formula; case; functional; remark; result
clean palladium (111) surface; ordered monolayer of the amine C10H6F17N (R-NH2 → RNH2*, R = 1H,1H,2H,2H-perfluorodecyl), 3.81 molecules per square nanometre, with 1 in the computational cell; optB88-vdW on rev-vdW-DF2 geometries; "not checked against measurements; r2SCAN+rVV10's magnetism here may be an artefact"; average reaction energy per adsorbate (uncoated surface and gas as reference, negative = favourable) -2.13 eV
scission of Zr(CH3O)(CH3)* into Zr(CH3O)* and CH3* on Al-terminated ZrAl3 (110) in the D0₂₃ (ZrAl3-type) structure; -; RPBE//rev-vdW-DF2; the saddle has no imaginary mode on a rigid slab; forward barrier Ea,fwd, referenced to the adsorbed reactant 0.65 eV
In-Ga-O in the amorphous phase (In:Ga at. ratio 1:5); "Ga atom (bonded to 4 O; 2.37 Å from the defect) at interstitial H (charge -1; as a hydroxyl; nearest metals Ga at 2.4 Å, In at 2.6 Å, Ga at 2.7 Å, Ga at 2.9 Å and Ga at 2.9 Å)"; DFT (r2SCAN); "such values missed their lab check; a learned potential made the glass; metals trap two of the electrons, and in HSE06 such forms are almost never as stable as charge +1"; "⁷¹Ga C_Q 14.2 MHz; EFG asymmetry parameter η 0.61"
OH adsorbed on CO-precovered Mo(110) with 12.5 CO per nm²; surface cell area 1.12 nm²; rev-vdW-DF2; -; "net atoms-in-molecules (AIM) charge of the adsorbate -0.55 e; adsorption-induced work function change 0.16 eV; wavenumber of the stiffest harmonic adsorbate mode 3497 1/cm"
MoS2; recoiling S atom, 2H polytype, bonded to 3 Mo, 150-atom cell at 0 K, at r2SCAN+rVV10's lattice, kicked along [-0.11 -0.89 1 -0.55], 104° from pointing at a bonded neighbour, on a line that passes 1.1 Å from the S atom 4.7 Å ahead; r2SCAN molecular dynamics; "not checked against measurements; from the kinematics of one head-on collision with a free atom"; "minimum incident H ion energy to transfer the threshold displacement energy (any surviving defect) 116 eV; minimum incident He ion energy to transfer the threshold displacement energy (any surviving defect) 34.7 eV; minimum incident B ion energy to transfer the threshold displacement energy (any surviving defect) 18.2 eV; minimum incident F ion energy to transfer the threshold displacement energy (any surviving defect) 14.7 eV; minimum incident Ar ion energy to transfer the threshold displacement energy (any surviving defect) 13.9 eV; minimum incident As ion energy to transfer the threshold displacement energy (any surviving defect) 16.3 eV"
aqueous oxidation of the Si-H bond of Si(SiH3)(CH3)(OH)-H (a cluster model of silicon with carbon) by peracetic acid; stepwise oxidative pathway, 1 M etchant, 3 added explicit waters; ωB97M-V/SMD//B3LYP-D4; "this method missed its lab check; in ωB97M-V/SMD it lies below a neighboring minimum, so is no barrier from that side"; relative Gibbs energy of TS2 (2 H transfers, 25 °C, separated reactants = 0) 80.4 kJ/mol
Ga-Zn-O in the amorphous phase (Ga:Zn at. ratio 1:2); "Ga atom (bonded to 4 O; to 5 O without the defect; 2.51 Å from the defect) at an O vacancy (charge +2; the missing O was bonded to 2 Ga and 2 Zn; nearest metals Zn at 2.1 Å, Ga at 2.5 Å, Ga at 2.6 Å, Ga at 2.6 Å and Zn at 2.7 Å)"; HSE06 on r2SCAN geometries; "such values missed their lab check; a learned potential made the glass"; ⁷¹Ga C_Q -14.2 MHz
amorphous In-Zn oxide (In:Zn = 1:2); "O atom (bonded to 1 In and 3 Zn; 2.84 Å from the defect) at an O vacancy holding one H (charge -1; as H on metal; the missing O was bonded to 4 Zn; nearest metals Zn at 1.8 Å, Zn at 1.8 Å, Zn at 2.0 Å, Zn at 2.1 Å and Zn at 2.9 Å)"; HSE06 on r2SCAN geometries; "such values missed their lab check; a learned potential made the glass; it may ionize in a larger cell; metals trap two of the electrons, and in HSE06 such forms are almost never as stable as charge +1"; electric quadrupole coupling constant C_Q of the O-17 nucleus -2.36 MHz
Si dangling bond with mixed Ge/O/Si backbonding near the interface of a HfO2/SiO2 stack on Si0.75Ge0.25(001) pseudomorphic to Si; 0.6 Å into the Si0.75Ge0.25 from interface 1, the upper (001) face of Si0.75Ge0.25 against SiO2, total charge 0, reaction: Si• + HF → Si-F + H; RPBE; "one path at one site in one model; not checked against measurements"; E(separated products) − E(separated reactants) 0.32 eV
bare tetragonal W2N(001), of the β-Mo2N type; ordered monolayer of the carboxylic acid C5H10O2 (R-COOH → RCOO* + ½ H2, R = butyl), 3.64 molecules per nm², 2 per cell; rev-vdW-DF2; this kind of calculation missed its lab check; z_max(molecules) − z_max(uncoated surface), excluding H atoms 5.4 Å
an O vacancy near the interface of amorphous HfO2 on amorphous SiO2 (model 2); 5.3 Å into the amorphous SiO2 from interface 1, total charge 0, reaction: Si-Si + H2O → Si-OH + H-Si; RPBE; "one path at one site in one model; not checked against measurements"; "energy change from the isolated neutral site and gaseous H2O to the initial state 0.34 eV; transition-state energy relative to the isolated neutral site and gas-phase H2O 1.26 eV; formation energy of the final state from the neutral site and gas-phase H2O -1.09 eV"
AlH3 adsorbed on Al-terminated NiAl(100); -; detailed balance with unit sticking on optB88-vdW//rev-vdW-DF2; the same calculation in rev-vdW-DF2 missed its lab check on binding energies; "log10 k_des(200 °C) in s⁻¹ -12.2; log10 k_des(300 °C) in s⁻¹ -7.1; log10 k_des(400 °C) in s⁻¹ -3.6"